DFT results

## C54 titanium disilicide [No. 70], (100)-plane biaxial strain: -0.8%
r2SCAN+rVV10 results
near-Fermi-level density of states (DOS, window half-width ≈ 0.2 eV): 0.335 states/eV per atom
E(ε) − E(0): 2.450 meV/atom
average in-plane normal stress (+ tensile, − compressive): -3.269 GPa

## V2Os [P-3m1], on the lattice of Nb2Os
r2SCAN+SOC results
near-Fermi-level density of states (DOS, window half-width ≈ 0.2 eV): 0.627 states/eV per atom

## rhombohedral zirconium ditelluride [No. 166], 3 GPa
SCAN+rVV10 results
near-Fermi-level density of states (DOS, window half-width ≈ 0.2 eV): 0.279 states/eV per atom
average electron speed at the Fermi level: 5.666 10⁵ m/s

## trigonal Ba2TiMnSe6 [No. 164]
DFT (LDA) results
remark: not the ground state
near-Fermi-level density of states (DOS, window half-width ≈ 0.2 eV): 0.343 states/eV per atom
spin polarization near the Fermi level: -4.25 %
largest single-site spin moment (m_max): 2.675 μ_B

## Mg2YAg [F-43m]
MS2 results
near-Fermi-level density of states (DOS, window half-width ≈ 0.2 eV): 0.585 states/eV per atom
average electron speed at the Fermi level: 4.381 10⁵ m/s

## rhombohedral MnWF6 [No. 148]
rev-vdW-DF2 results
near-Fermi-level density of states (DOS, window half-width ≈ 0.2 eV): 0.840 states/eV per atom
spin polarization near the Fermi level: -100 %
largest single-site spin moment (m_max): 4.464 μ_B

## tetragonal CdFe2SiP [No. 107]
DFT-PBEsol results
remark: doubtful: the average over energy may be far from the value at the Fermi level itself, and can even change the other way
near-Fermi-level density of states (DOS, window half-width ≈ 0.2 eV): 0.791 states/eV per atom

## hexagonal Ti2Al [No. 194]
DFT (LDA) results
near-Fermi-level density of states (DOS, window half-width ≈ 0.2 eV): 1.097 states/eV per atom

## hexagonal Mo4AlSiN2 [No. 187], in the Ti4AlSiN2 lattice
DFT-HSE06 results
near-Fermi-level density of states (DOS, window half-width ≈ 0.2 eV): 0.746 states/eV per atom

## rhombohedral Sc2TiN2 [No. 166]
DFT-r2SCAN results
near-Fermi-level density of states (DOS, window half-width ≈ 0.2 eV): 0.440 states/eV per atom
basal-plane Drude plasma energy ħω_p: 2.757 eV
⟨ρλ⟩ (orientational average): 28.31 10⁻¹⁶ Ω m²
ρλ perpendicular to the c-axis: 21.44 10⁻¹⁶ Ω m²
ρλ figure of merit for c-axis transport: 78.80 10⁻¹⁶ Ω m²

## trigonal Zr4Ge2CN [No. 164]
OFR2 results
near-Fermi-level density of states (DOS, window half-width ≈ 0.2 eV): 0.384 states/eV per atom

## tetragonal MgScIrPt [No. 99]
DFT-r2SCAN results
near-Fermi-level density of states (DOS, window half-width ≈ 0.2 eV): 0.259 states/eV per atom
free-carrier plasma energy averaged over all directions: 3.387 eV
basal-plane Drude plasma energy ħω_p: 3.081 eV
c-axis Drude plasma frequency: 3.929 eV
⟨ρλ⟩ (orientational average): 28.49 10⁻¹⁶ Ω m²
ρλ perpendicular to the c-axis: 35.31 10⁻¹⁶ Ω m²

## V4GaGe [P4/mmm]
DFT-PBEsol results
near-Fermi-level density of states (DOS, window half-width ≈ 0.2 eV): 0.762 states/eV per atom
isotropic shear modulus μ (Hill approximation): 91.02 GPa
VRH Young's modulus: 234.3 GPa
c11: 266.2 GPa
c12: 164.8 GPa
c13: 119.7 GPa

## SrCa2LaNi [P4/mmm], -2.25% biaxial strain in the (100) plane
DFT-PBEsol results
near-Fermi-level density of states (DOS, window half-width ≈ 0.2 eV): 0.798 states/eV per atom
E(ε) − E(0): 7.517 meV/atom
average in-plane normal stress (+ tensile, − compressive): -1.651 GPa

## monoclinic La2Ag3Zn [No. 8]
vdW-DF2 results
remark: doubtful
near-Fermi-level density of states (DOS, window half-width ≈ 0.2 eV): 0.897 states/eV per atom

## AlPd2Ga [Cmcm]
DFT-r2SCAN results
near-Fermi-level density of states (DOS, window half-width ≈ 0.2 eV): 0.301 states/eV per atom

## orthorhombic tungsten phosphide, +1% axial strain in the [100] direction
DFT-HSE06 results
near-Fermi-level density of states (DOS, window half-width ≈ 0.2 eV): 0.285 states/eV per atom

## tetragonal ScNb2Si [No. 123]
DFT-HSE06 results
near-Fermi-level density of states (DOS, window half-width ≈ 0.2 eV): 0.611 states/eV per atom

## tetragonal Ca4La4IrRu [No. 139]
DFT-PBEsol results
near-Fermi-level density of states (DOS, window half-width ≈ 0.2 eV): 0.894 states/eV per atom

## orthorhombic TaMoN2 [No. 31]
DFT-r2SCAN results
near-Fermi-level density of states (DOS, window half-width ≈ 0.2 eV): 0.502 states/eV per atom

## cubic Ca2AuAg [No. 225]
LDA+SOC results
near-Fermi-level density of states (DOS, window half-width ≈ 0.2 eV): 0.624 states/eV per atom
average electron speed at the Fermi level: 6.005 10⁵ m/s

## W2Ta3 [C2/m], on the lattice of Nb2Ta3
DFT-PBEsol results
near-Fermi-level density of states (DOS, window half-width ≈ 0.2 eV): 0.897 states/eV per atom

## rhombohedral Mg4Zn2In [No. 166]
BEEF-vdW results
near-Fermi-level density of states (DOS, window half-width ≈ 0.2 eV): 0.400 states/eV per atom

## orthorhombic La2Ni2Ga [No. 71]
MVS results
near-Fermi-level density of states (DOS, window half-width ≈ 0.2 eV): 0.694 states/eV per atom

## cubic HgNi [No. 221]
DFT (LDA) results
near-Fermi-level density of states (DOS, window half-width ≈ 0.2 eV): 0.622 states/eV per atom
average electron speed at the Fermi level: 5.387 10⁵ m/s

## HfBi2 [P4/nmm]
DFT-r2SCAN results
near-Fermi-level density of states (DOS, window half-width ≈ 0.2 eV): 0.376 states/eV per atom

## trigonal ZrMo2SiC4 [No. 156], (10-10)-plane biaxial strain: -1%
TPSS results
near-Fermi-level density of states (DOS, window half-width ≈ 0.2 eV): 0.337 states/eV per atom

## trigonal Mg2Pd3Sb [No. 164], (0001)-plane biaxial strain: +2.4%
DFT-HSE06 results
near-Fermi-level density of states (DOS, window half-width ≈ 0.2 eV): 0.302 states/eV per atom
average in-plane normal stress (+ tensile, − compressive): 3.966 GPa

## tetragonal SrNiGeN [No. 129]
DFT-r2SCAN results
remark: doubtful
near-Fermi-level density of states (DOS, window half-width ≈ 0.2 eV): 0.266 states/eV per atom

## BaSrMg [F-43m], on the lattice of BaSrIn
MS-B86bl results
near-Fermi-level density of states (DOS, window half-width ≈ 0.2 eV): 1.604 states/eV per atom
average electron speed at the Fermi level: 2.627 10⁵ m/s

## monoclinic Lu2CuAl3 [No. 8]
DFT-PBEsol results
near-Fermi-level density of states (DOS, window half-width ≈ 0.2 eV): 0.619 states/eV per atom
isotropic shear modulus μ (Hill approximation): 53.57 GPa
VRH Young's modulus: 133.7 GPa
free-carrier plasma energy averaged over all directions: 3.880 eV
⟨ρλ⟩ (orientational average): 14.23 10⁻¹⁶ Ω m²
Poisson's ratio (Voigt–Reuss–Hill average): 0.248

## orthorhombic BaMgAuGa2 [No. 44]
DFT-HSE06 results
near-Fermi-level density of states (DOS, window half-width ≈ 0.2 eV): 0.414 states/eV per atom